{"compound": "NiAl", "space_group": "No. 221", "system": "random substitution of aluminum by tin, 24% of Al sites, equivalent to 11.8 per 100 total lattice sites", "method": "r²SCAN on PBEsol geometries", "N(E_F) [states/(eV atom)]": 0.32}
{"compound": "perovskite BaZrO3 with 1 C for Zr in 8 formula units", "system": "stress-free, space group Cm, pseudocubic axes a ≤ b ≤ c", "method": "LDA", "remark": "not checked against measurements; the cell is polar, so this may be a frozen ferroelectric's response; includes local shifts around the defects", "formal-charge ionic polarization [μC/cm²]": 25.9}
{"compound": "GeSi3", "space_group": "P-4m2", "system": "Ce on Si's site, an ordered alloy, on the 2g site with 2 Si + 2 Ge neighbours at a mean 2.38 Å", "method": "HSE06", "remark": "a charge may not be stable; unreliable, as a larger cell changes the relaxation energy greatly; this method missed its lab check on levels", "lattice relaxation energy for electron capture by the +1 charge state [eV]": 0.19, "⟨ħω⟩ (e⁻ capture, initial q = +1) [meV]": 18}
{"compound": "scission of the Si-N bond of SiF₃-NHSiH₃ (a Si3N4 model cluster) by OH⁻ in aqueous solution", "system": "extra explicit waters: 6, etchant: 1 M, mechanism: associative", "method": "r²SCAN-D4/SMD//B3LYP-D4", "remark": "this method missed its lab check", "relative Gibbs energy of intermediate 3 (adduct, 25 °C, separated reactants = 0) [kJ mol⁻¹]": -74.1, "ΔG‡ of TS4 (Si–N bond scission) measured from the separated reactants at 25 °C [kJ mol⁻¹]": -63.8, "ΔG_PC relative to isolated reactants (T = 25 °C) [kJ mol⁻¹]": -95.8}
{"compound": "wz-CdS (P6_3mc) with I substituting on 6.25% of the S sites, 1.2×10²¹ cm⁻³", "system": "neutral dopant repeated periodically, cell clamped at the dopant-free r2SCAN+rVV10 lattice, SO coupling ignored", "method": "LAK on r²SCAN geometries", "remark": "not checked against measurements", "number of free electrons donated by each dopant atom": 1}
{"compound": "a single Zr adatom at an A step (with a square microfacet) of Al(111)", "method": "r²SCAN+rVV10", "remark": "this method missed its lab check on metal adatoms; one such structure, met by chance", "E_ads relative to the isolated atom, incorporated or surface-restructured configuration [eV]": -6.414}
{"compound": "TaN", "space_group": "No. 187", "system": "vacancy-mediated migration of Ge, substitutional on the N site, paired with V_N", "method": "r2SCAN", "remark": "not checked against measurements; activation energies built on it missed their lab check", "barrier to migration parallel to the (001) plane [eV]": 4.79, "upper bound on the 3D migration barrier [eV]": 7.67, "E_saddle,max (solute hops) − E_min (solute–vacancy pair) [eV]": 3.81}
{"compound": "Ge–H bond cleavage by H2O in the Ge(GeH₃)(SiH₃)₂–H cluster model of SiGe in aqueous solution", "system": "3 additional explicit water molecules, pure water, direct pathway without an adduct", "method": "LC-ωPBE-D3(BJ)/SMD//B3LYP-D4", "remark": "this method missed its lab check", "ΔG of the reactant complex vs. separated reactants (25 °C) [kJ mol⁻¹]": 19.6, "transition-state Gibbs energy with respect to the separated reactants at 25 °C (Ge-O bond forming, Ge-H bond breaking, hydrogen transfer) [kJ mol⁻¹]": 197.0, "ΔG_PC relative to isolated reactants (T = 25 °C) [kJ mol⁻¹]": 31.5}
{"compound": "Si", "space_group": "No. 227", "system": "interstitial hafnium atom at the Frank partial dislocation bounding an extrinsic stacking fault, Burgers vector 1/3⟨111⟩, line along ⟨110⟩, fault plane (111), core structure: 5/7 ring, with every atom fourfold, one defect per 15.4 Å of line", "method": "HSE06 on r²SCAN geometries", "remark": "the same calculation in r2SCAN missed its lab check", "defect–dislocation binding energy at E_F = E_V + 0.19 eV, positive for attraction [eV]": 1.60, "defect–dislocation binding energy at E_F = E_V + 0.8 eV, positive for attraction [eV]": 2.08}
{"compound": "polar orthorhombic (Pca21) ZrO₂ with C on 1.56% of the anion sites and compensating vacancies on 1.56% of the O sites", "system": "homogeneous switching via polar/spacer layer exchange, stress-free Zr₃₂CO₆₂ cell", "method": "r²SCAN+rVV10", "V_TS per cation [Å3]": 34.09, "computed E_gap (at the transition state) [eV]": 2.89}
{"compound": "HfF₄(100) slab", "system": "ligand transfer F* + Al(C2H5)3 → C2H5* + AlF(C2H5)2, which hands C2H5 to a top Hf atom (originally bonded to 6 F), 1.52 nm² surface cell", "method": "r²SCAN+rVV10", "remark": "not checked against measurements", "energy of adsorption before the reaction step (negative if bound) [eV]": -1.78, "net reaction energy including product desorption, relative to the separated reactants [eV]": 0.09, "E(adsorbed products) − E(separated reactants) [eV]": -1.98, "E_des(product) [eV]": 2.07, "net reaction energy including product desorption, relative to the separated reactants, for the lowest-energy surface form found [eV]": -0.08}
{"compound": "cubic Y2O3", "space_group": "Ia-3", "system": "Cl on O's site, charge 0, spin 1/2, about C1 symmetry", "method": "PBEsol on HSE06 geometries", "N↑ − N↓ summed over all Cl atoms [electrons]": 0.01, "N↑ − N↓ summed over all O atoms [electrons]": 0.35, "N↑ − N↓ summed over all Y atoms [electrons]": 0.64}
{"compound": "NiSi", "space_group": "No. 62", "system": "Be in solid solution, chemical potentials bounded by the elemental phases or spontaneous vacancy formation, competing compounds not considered", "method": "PBEsol on r²SCAN geometries", "remark": "not checked against measurements", "equilibrium interstitial diffusion activation energy Q in the Ni-rich limit, measured from its lowest-energy site [eV]": 3.20, "equilibrium interstitial diffusion activation energy Q in the Si-rich limit, measured from its lowest-energy site [eV]": 2.02}
{"compound": "HfZrO₄", "space_group": "No. 7", "system": "F_O-Ta_Hf, polar orthorhombic phase, Hf and Zr in alternate (001) planes, charge -1, spin 1/2, on the O site with 2 Hf and 2 Zr at a mean 2.19 Å, about C1 symmetry, nucleus: Hf with 7 O at 2.09 to 2.29 Å, 3.32 Å from the atom with the most spin", "method": "PBEsol on HSE06 geometries", "remark": "hardly checked against measurements for such a metal; this charge is never the stable one; the isotropic part lacks core polarization", "A_iso(¹⁷⁷Hf) [MHz]": -6.11, "dipolar ¹⁷⁷Hf hyperfine coupling constant T (A∥ = a_iso + 2T) [MHz]": 1.78}
{"compound": "GaAs", "space_group": "No. 216", "system": "Te on As's site at the Ga core of the perfect 60° dislocation, Burgers vector 1/2⟨110⟩, line along ⟨110⟩, glide plane (111), core structure: glide set, with a 5/7 ring and a single period, one defect per 16.0 Å of line", "method": "HSE06 on r²SCAN geometries", "remark": "not checked against measurements", "most stable charge state at the dislocation core with the Fermi level at mid-gap [e]": 1, "ground-state charge of the defect in bulk material away from the dislocation, E_F at the middle of the band gap [e]": 1}
{"compound": "a-In-Zn-O (cation ratio In:Zn = 1:2)", "system": "O atom (bonded to 1 In and 3 Zn; 3.15 Å from the defect) at an O vacancy holding two H (charge +2; as one H on metal and a hydroxyl; the missing O was bonded to 2 In and 1 Zn; nearest metals Zn at 1.9 Å, In at 2.0 Å, In at 2.0 Å, In at 3.2 Å and Zn at 3.9 Å)", "method": "r2SCAN", "remark": "such values missed their lab check; a learned potential made the glass", "¹⁷O quadrupole coupling constant (C_Q) [MHz]": 3.26, "EFG asymmetry parameter η": 0.75}
{"compound": "In-Ga-Zn oxide (amorphous, 10:1:1 metal atomic ratio)", "system": "In atom (with a share of the trapped electrons; neighbours O at 2.11, 2.15, 2.17 and 2.23 Å; nearest metal In at 2.93 Å; 2.76 Å from the defect) at interstitial H (charge -1; as a hydroxyl; nearest metals In at 2.5 Å, In at 2.7 Å, In at 2.8 Å, Ga at 2.8 Å and Ga at 2.9 Å)", "method": "r²SCAN ΔSCF", "remark": "not checked against measurements; a learned potential made the glass; it may ionize in a larger cell; metals trap two of the electrons, and in HSE06 such forms are almost never as stable as charge +1; without the cell's charged background, about 0.2 eV higher per unit of positive charge", "In 3d core-level shift (CLS) from the mean In binding energy in the pristine film [eV]": -0.31}
{"compound": "the reaction HCHO* → HCO* + H* on Mo(110) precovered with 1.7 PhEt per nm²", "system": "1.75 nm² cell, PhEt: ethylbenzene", "method": "harmonic transition-state theory on RPBE//rev-vdW-DF2", "remark": "the search may have missed a lower arrangement of the layer", "log10 of the forward rate constant in s⁻¹ at 200 °C": 9.1, "log10 of the forward rate constant in s⁻¹ at 300 °C": 9.9, "log10 of the forward rate constant in s⁻¹ at 400 °C": 10.4, "log₁₀(k_−1/s⁻¹), reverse step, per site with θ = 1 for each reacting adsorbate, T = 300 °C": 4.8}
{"compound": "In-Ga-Zn oxide (amorphous, 2:1:3 metal atomic ratio)", "system": "O atom (neighbours Zn at 2.04 Å (which has 5 O), In at 2.07 Å (4 O), In at 2.12 Å (5 O), Zn at 2.14 Å (5 O); 2.73 Å from the defect) at an O vacancy (charge 0; the missing O was bonded to 2 In and 1 Zn; nearest metals In at 1.7 Å, In at 2.2 Å, Zn at 2.4 Å, In at 3.0 Å and In at 3.1 Å), broadened by 1 eV, energy scale aligned to the experimental peak of ZnO", "method": "r²SCAN with a full core hole", "remark": "such values missed their lab check; a learned potential made the glass", "oxygen K-edge XAS onset (0.25 Mb cross-section threshold) [eV]": 531.10, "E_centroid (O K-edge XAS, 528–548 eV) [eV]": 538.41, "oxygen K-edge absorption peak energy (1st of 3 peaks) [eV]": 533.3, "O K-edge XAS peak position (peak 2 of 3) [eV]": 538.2, "O K-edge XANES peak position (peak 3 of 3) [eV]": 542.4}
{"compound": "TiSi", "space_group": "No. 62", "system": "Heᵢ, lowest-energy site, He coordinated by 4 Ti and 2 Si, relative to He gas", "method": "r²SCAN+rVV10 on rescaled r²SCAN geometries", "remark": "not checked against measurements", "E_sol (no ZPE) [eV]": 3.88, "solution energy including r2SCAN zero-point energy [eV]": 3.97}
{"compound": "In-Ga-Zn oxide (amorphous, 1:4:1 metal atomic ratio)", "system": "O atom (neighbours Ga at 1.86 Å (which has 5 O), Ga at 1.87 Å (5 O), Ga at 1.94 Å (5 O); 2.64 Å from the defect) at an O vacancy (charge 0; the missing O was bonded to 1 In, 1 Ga and 1 Zn; nearest metals In at 2.3 Å, Zn at 2.3 Å, Ga at 2.6 Å, Ga at 2.6 Å and Zn at 3.2 Å)", "method": "r²SCAN ΔSCF", "remark": "not checked against measurements; a learned potential made the glass; it may ionize in a larger cell; includes a lasting rearrangement of the glass", "O 1s core-level shift (CLS) from the mean O binding energy in the pristine film [eV]": -0.74}
{"compound": "reaction Co(Cp)* → Co(cyclo[CCHCHCHCH])* + H* on Co(0001)", "method": "harmonic transition-state theory on optB88-vdW//rev-vdW-DF2", "remark": "the same calculation in rev-vdW-DF2 missed its lab check on barriers; an adsorbate's ring lies on the surface, and has nearly left its metal", "log₁₀(k_−1/s⁻¹), reverse step, per site with θ = 1 for each reacting adsorbate, T = 300 °C": 6.0}
{"compound": "near-interface Ge vacancy in SiO₂/Si₀.₅Ge₀.₅(001) (Si₀.₅Ge₀.₅ pseudomorphic to Si)", "system": "in the Si₀.₅Ge₀.₅, 6.2 Å away from interface 2, site bonded to 2 germanium and 2 silicon atoms", "method": "HSE06", "remark": "one site in one model; not converged with the cell's size; this method missed its lab check", "thermodynamic transition level ε(-1/-2) relative to the valence band maximum of amorphous SiO₂ [eV]": 5.13, "E_CBM(a-SiO₂) − ε(-1/-2) [eV]": 2.35}
{"compound": "gas-phase dissociation Ti(MeCp)H3⁺ (rearranged) → TiH3 + MeCp⁺", "method": "ωB97M-V//ωB97X-D3(BJ)", "remark": "not checked against measurements; unsure, as CCSD(T) disagrees; a ground state's spin is unsure", "dissociation energy at 0 K [eV]": 4.20}
{"compound": "gaseous Ga(acac)2", "system": "name: bis(acetylacetonato)gallium", "method": "binary-encounter-Bethe (BEB) theory on Hartree-Fock orbitals with an ωB97M-V threshold", "remark": "this method missed its lab check", "peak value of the total electron ionisation cross-section Q_ion [Å²]": 30.2}
{"compound": "Ta4N5", "space_group": "I4/m", "system": "Sc on Ta's site, rich limits set by the pure elements or spontaneous vacancies, ignoring other compounds", "method": "optB86b-vdW on r²SCAN geometries", "remark": "not checked against measurements", "solution energy of Sc under Ta-rich conditions, relative to bulk Sc [eV]": -1.78, "solution energy of Sc under N-rich conditions, relative to bulk Sc [eV]": -4.33}
{"compound": "amorphous Y2Si2O7", "system": "reaction Si-O + NH3 → Si-NH2 + H-O of one molecule with one Si-O bond, at one 1.64 Å bond picked as typical, with the attacked Si bonded to 4 O, and the leaving O to 1 Si and 2 Y at angles of 121° and 128° to the bond, in the product", "method": "r²SCAN+rVV10", "remark": "a learned potential made the glass; other bonds change too", "Si(attacked)–O(leaving) distance [Å]": 4.02, "r(Si_attacked–N_molecule) [Å]": 1.78, "d(N_molecule–H_transferred) [Å]": 5.33, "leaving O–transferred H separation [Å]": 0.97}
{"compound": "Ni₂AuSn₄", "space_group": "No. 166", "method": "LAK", "remark": "not checked against measurements", "ρλ along the a axis at constant λ [×10⁻¹⁶ Ω m²]": 11.3, "ρλ along the c axis at constant λ [×10⁻¹⁶ Ω m²]": 29.4, "direction-averaged ρ₀λ product (constant mean free path approximation) [×10⁻¹⁶ Ω m²]": 14.2}
{"compound": "hydroxylated α-Al2O3(0001), with 15.3 bridging OH per nm²", "system": "band of the symmetric Mo-O stretch of O bonded to two Al and Mo (mixed with the skeletal bend at Al bonded to six O; bend of OH bonded to two Al; one mode per cell) at the reacting site before the step O-H* + (O)2MoF4* → (O)3MoF3* + HF (earlier: MoF6 binds at O-H and loses F as HF, then the grafted group loses F as HF to another O-H), 1.4 nm² cell", "method": "rev-vdW-DF2", "mean internuclear distance r of the bonds taking part in the stretch [Å]": 1.855}
{"compound": "third transition state in the aqueous cleavage of the Si-N bond of Si(NH2)2(OH)-NH2 (a cluster model of silicon nitride) by H3PO4 with H3O⁺", "system": "3 further explicit waters, etchant at 1 mol/L, its parts already together, associative path; at this point: Si-O forms", "method": "B3LYP-D4/C-PCM", "Si–N(leaving group) distance [Å]": 1.886, "magnitude of the imaginary wavenumber [cm-1]": 76, "forming Si–O bond distance [Å]": 3.033, "angle between the forming bond and the leaving-group bond [deg]": 64}
{"compound": "SiH(GeH₃)(OH)-GeH₃ + NH₄⁺/F⁻ (aqueous Si–Ge cleavage, SiGe cluster model)", "system": "associative mechanism, 3 additional explicit waters, preformed etchant complex at 1 mol/L", "method": "ωB97M-V/C-PCM//B3LYP-D4", "remark": "this method missed its lab check", "ΔG of the reactant complex vs. separated reactants (25 °C) [kJ mol⁻¹]": 22.2, "ΔG(INT1, adduct) at 25 °C relative to separated reactants [kJ mol⁻¹]": 28.8, "ΔG_TS2 relative to the free reactants (Si-Ge breaking, T = 25 °C) [kJ mol⁻¹]": 43.8, "ΔG(separated reactants → Int2) at 25 °C, with the bond cleaved and a new substituent on the central atom [kJ mol⁻¹]": 26.8, "Gibbs free energy change at 25 °C from the isolated reactants to the third transition state (transfer of hydrogen) [kJ mol⁻¹]": 27.3, "ΔG_PC relative to isolated reactants (T = 25 °C) [kJ mol⁻¹]": -54.3}
{"compound": "hexagonal La₂O₃", "space_group": "No. 164", "system": "Hf_La-V_O, charge 0, spin 1/2, on the O site with 4 La at a mean 2.39 Å, about Cs symmetry, nucleus: La with 6 O at 2.37 to 2.79 Å, with the most spin, mean of 2 alike", "method": "PBEsol on HSE06 geometries", "remark": "hardly checked against measurements for such a metal; this charge is never the stable one; the orbital term is left out, and may be large; the isotropic part lacks core polarization", "¹³⁹La isotropic hyperfine coupling constant [MHz]": 11.1, "axial component T of the ¹³⁹La A-tensor (A∥ = a_iso + 2T) [MHz]": -5.19}